Calculated properties

r²SCAN+rVV10 shifted to the HSE06 gap gives C16H14FeN6S4 (P-1) a calculated offset of the absorption onset above the band gap of 1.13 eV, a lowest photon energy with direct absorption coefficient α_dir ≥ 10 μm⁻¹ of 4.63 eV, a direct absorption coefficient at 589 nm of 0.00 per μm and an ideal solar cell efficiency for a 0.5 μm thick absorber with direct absorption only of 5.5 %.

r2SCAN meta-GGA predicts that the Hf-Fe-Al compound HfFe4Al (F-43m) has a C11 of 215 GPa, a C12 of 95.9 GPa and a C44 of 97.3 GPa.

r²SCAN+rVV10 gives the Rb-K-Ag-Bi compound RbKAgBi (Amm2) a bulk modulus divided by modulus of rigidity of 2.32, a longitudinal sound velocity of 2.38 km s⁻¹, a transverse sound velocity of 1.24 km s⁻¹, a mean acoustic wave velocity of 1.39 km s⁻¹, a θ_Debye of 125 K and a minimum lattice thermal conductivity κ_min of 0.25 W/(m·K).

r2SCAN meta-GGA predicts that NbRhB3 (niobium rhodium boride) (Cmcm) has a mean Bader effective charge QB of Nb of 1.48 e, a mean Bader effective charge QB of Rh of -0.09 e and a mean Bader effective charge QB of B of -0.46 e.

r²SCAN+rVV10 predicts that Ca3La3YS8 (R-3m) has an absorption cross section per unit volume of a small sphere in water from 400 to 700 nm of 3.4 μm²/μm³ and an absorption cross section per unit volume of a small sphere in water from 700 to 1350 nm of 21 μm²/μm³.

r2SCAN meta-GGA gives LuRhGe (lutetium rhodium germanide) (Pnma) a bulk elastic modulus of 138 GPa.

r2SCAN meta-GGA gives the Ca-Au-Zn compound CaAu6Zn6 (Immm) a bare intraband plasma frequency ħω_p of 5.89 eV, a lowest unscreened intraband plasma energy over electric-field directions of 5.50 eV, a lowest plasmon energy of 11.03 eV, a negative of the ratio of the real to the imaginary part of the permittivity at 633 nm of 1.1, an absorptance averaged over the solar spectrum in the opaque limit of 22 % and a luminous transmittance of a 10 nm thick film of 24 %.

r2SCAN meta-GGA predicts that TmAgSn (P-62m) has an interband contribution to ε2 at 3 eV of 19 and an interband contribution to ε2 at 5 eV of 7.0.